Simulation summary

compound	space group	case	theory	remark	result
(10-10) Ta2Nb surface	P-3m1, #164	16.1 Å film	r²SCAN	doubtful: two programs disagree under PBEsol	freestanding-film absorptance A(589 nm) 23.29 %
ScTaO4	P2/m	sheet, 3 layers	HSE06+D3(BJ)	-	freestanding-film absorptance A(589 nm) 0.000 %; freestanding-film absorptance A(193 nm) 24.38 %
(100) PbSnO3 surface	C2/m, #12	12.5 Å film	HSE06	-	freestanding-film absorptance A(589 nm) 0.000 %; freestanding-film absorptance A(193 nm) 14.26 %
(001) LiCaSb surface	Pnma, #62	12.3 Å film	HSE06	-	freestanding-film absorptance A(589 nm) 8.889 %; freestanding-film absorptance A(193 nm) 14.52 %
(001) pyrite-type SiN2 surface	-	11.1 Å film	PBEsol	-	freestanding-film absorptance A(589 nm) 0.000 %; freestanding-film absorptance A(193 nm) 14.05 %
CaPS3	C2/m	sheet, 2 layers	HSE06+D3(BJ)	-	freestanding-film absorptance A(589 nm) 0.000 %; freestanding-film absorptance A(193 nm) 23.78 %
(100) HgS surface	Pmn2_1, #31	9.6 Å film	HSEsol	-	freestanding-film absorptance A(589 nm) 2.812 %; freestanding-film absorptance A(193 nm) 15.40 %
WMoS2Te2	Pm, #6	2D form, 2 layers	r2SCAN+rVV10	-	freestanding-film absorptance A(589 nm) 18.60 %; freestanding-film absorptance A(193 nm) 23.74 %